According to SCAN+rVV10, triclinic Zr₇C₂N₅ (P-1) has a D(E) averaged from about 0.4 eV below to about 0.4 eV above E_F of 0.285 states/eV per atom. At the GGA-PBEsol level, orthorhombic FeCoPt₂O₆ (Cmmm) (remark: doubtful) shows an energy relative to the composition-weighted average of CoPtO₃ and FePtO₃ in their Cmmm forms of -26.29 meV atom⁻¹. At the HSE level, V_Ag⁰ in tetragonal MgY₃Ag₄ (P4/mmm) (supercell size: 32 atoms) shows a D(E) averaged from about 0.4 eV below to about 0.4 eV above E_F of 0.605 states/eV per atom. At the HSE level, NiCu2 (P-3m1) shows a D(E) averaged from about 0.4 eV below to about 0.4 eV above E_F of 0.414 states/eV per atom. According to LDA, V_S⁰ (next to 3 In and 1 Sn) in rhombohedral MnSnIn₄S₈ (R3m) (supercell size: 28 atoms, reference: pure elements) (remark: not the ground state; doubtful: it includes the strain energy of another functional's geometry) has an energy of formation of 2.4 eV. At the BEEF-vdW level, tetragonal TiNbPdZn (P4mm) shows a D(E) averaged from about 0.4 eV below to about 0.4 eV above E_F of 0.833 states/eV per atom. According to GGA-PBEsol, V_Ba⁰ (4-fold site) in orthorhombic Ba₃AuGa (Fmmm) (supercell size: 30 atoms) has a D(E) averaged from about 0.4 eV below to about 0.4 eV above E_F of 0.824 states/eV per atom. According to SevenNet-0 (machine-learned potential), V_O⁰ (site 3 of 5) in orthorhombic MgHf₂O₅ (Cmc2₁) (supercell size: 32 atoms, reference: pure elements) has an energy of formation of 7.4 eV. At the r²SCAN level, Ca_La (next to 8 La, 2 Ru and 2 Sn) in monoclinic La₄RuSn (C2/c) (sublattice concentration 1/16) (remark: doubtful: the cells may differ in a second way, such as a distortion that only some of them made, so their differences needn't come from the stated change) shows a ΔE_sub of 0.1 eV. At the HISS+SOC level, orthorhombic Bi₂SeO₆ (Ccce) shows a calculated electronic band gap of 3.6 eV. According to HSE12s, monoclinic Fe₃Pt₂Ni (C2/m) has a D(E) averaged from about 0.2 eV below to about 0.2 eV above E_F of 0.308 states/eV per atom, a spin polarization near the Fermi level of -30.02 % and a max. atomic spin moment m_s of 3.561 μB. At the HSE level, a (110)-oriented surface of monoclinic Ba₄PtAg₂ (C2/m) (film thickness 9.0 Å) (remark: doubtful: it includes the strain energy of another functional's geometry) shows a γ_surf of 0.5 J/m². According to HSE, a (100)-oriented surface of orthorhombic Cs₂TlSb (Imm2) (film thickness 11.5 Å) has a calculated electronic band gap of 0.6 eV. At the r2SCAN+D3(BJ) level, a two-dimensional crystal of orthorhombic AgPbI₃ (Cmc2₁) (number of layers: 1) shows a mean nearest-neighbour distance of 2.897 Å, an out-of-plane distance between the outermost atoms of 8.935 Å, a lattice parameter along the a axis of 4.602 Å and a length of lattice vector b of 7.478 Å. At the r²SCAN level, Sr2Ni2SnSi3 (Cm) shows a bulk modulus of 81 GPa. At the LDA level, TiSnS3Se (P3m1) shows a formation energy per atom of -0.9 eV/atom. According to OFR2, Pb_Bi in triclinic BiTeSe₄ (P-1) (sublattice concentration 1/6) (remark: doubtful: it includes the strain energy of another functional's geometry) has a ΔE_sub of 0.1 eV. According to GGA-PBEsol, Mn2Pd3Au6 (C2/m) has a volume of 16 Å³/atom. At the PET-MAD-S 1.6 (machine-learned potential) level, AgSbF4 (P4/mmm) shows a volume of 15 Å³/atom. At the HSE level, Zr substituting for V in V2CS (P63/mmc) (1 in 16) shows a D(E) averaged from about 0.4 eV below to about 0.4 eV above E_F of 0.269 states/eV per atom. At the GGA-PBEsol level, orthorhombic Ca₂Ag₄ZnGa₃ (C222) shows a D(E) averaged from about 0.4 eV below to about 0.4 eV above E_F of 0.462 states/eV per atom. At the GGA-PBEsol level, a neutral In vacancy (site 2 of 2) in In2GaSb3 (P21) (24-atom cell) shows a calculated energy separation between the highest filled and lowest empty states of 0.000 eV. At the WC level, hexagonal NbV₂ (P6₃/mmc) shows a D(E) averaged from about 0.4 eV below to about 0.4 eV above E_F of 1.035 states/eV per atom. According to HSE06+D3(BJ), a neutral Zr vacancy in HfZrS3Te (P-3m1) (36-atom cell) has a D(E) averaged from about 0.4 eV below to about 0.4 eV above E_F of 0.093 states/eV per atom.